We ran r2SCAN+rVV10 on rhombohedral Zr5P2Te4 (space group R-3m, no. 166) and found that its C_abs/V of a small sphere in water (400–700 nm) is 16 μm²/μm³ and its C_abs/V of a small sphere in water (700–1350 nm) is 5.4 μm²/μm³.

We ran r2SCAN meta-GGA on orthorhombic TmZn3 (space group Pnma, no. 62) and found that its compression modulus is 86 GPa.

When monoclinic Sr3Ga3Al (space group C2/m, no. 12) is calculated with r2SCAN meta-GGA, the Drude plasma frequency is 2.05 eV, the square root of the mean-square Fermi velocity is 3.10 ×10⁵ m/s, the ρ_0λ product is 39.8 ×10⁻¹⁶ Ω m², the lowest Drude plasma frequency is 1.54 eV, the highest plasma frequency ω_p in any direction is 2.65 eV and the electrical resistivity times electron mean free path (ρ·λ) for transport along the best axis is 25.3 ×10⁻¹⁶ Ω m².

We ran r2SCAN meta-GGA on orthorhombic RbCuPdF5 (space group Pnma, no. 62) and found that its density-of-states mass of conduction electrons is 17 m₀, its CB effective density of states at 300 K is 1.7e+21 cm⁻³, its separation between the lowest conduction band and the next one of the same spin is 0.00 eV, its m_h* is 3.1 m₀, its valence-band density-of-states effective mass is 4.6 m₀ and its N_v at 300 K is 2.5e+20 cm⁻³.

We ran r2SCAN meta-GGA on tetragonal ordered CuSe0.5S0.5 (space group I-42d, no. 122) and found that its (ρλ)_max (worst transport axis) is 10.6 ×10⁻¹⁶ Ω m².

When rhombohedral La2H4S (space group R-3m, no. 166) is calculated with r2SCAN shifted to the HSE06 gap, the long-wavelength limit of the optical refractive index n_∞ is 2.43, the electronic dielectric constant is 5.91, the refractive index at 589 nm is 2.57, the zero-frequency electronic birefringence Δn(0) is 0.075, the 589 nm birefringence is 0.083 and the Abbe number is 13.

When C6H4LiNO3 (space group C2/c) is calculated with HSE06 hybrid DFT, the theoretical minimum direct energy gap is 3.94 eV and the theoretical band gap in the presence of spin-orbit coupling is 3.86 eV.

We ran r2SCAN meta-GGA on monoclinic Ba16Pt3Au5 (space group Cm, no. 8) and found that its minimum barium–platinum bond distance d_min is 3.12 angstrom and its minimum barium–gold bond distance d_min is 3.24 angstrom.